1. In5AlPAs5 (Pm): WC (remark: doubtful: it includes the strain energy of another functional's geometry) energy of mixing from In6PAs5 and Al6PAs5 in the Pm structure 11.81 meV/atom
2. In2Al4PAs5 (Pm): HSEsol (remark: doubtful: it includes the strain energy of another functional's geometry) energy of mixing from In6PAs5 and Al6PAs5 in the Pm structure 10.64 meV/atom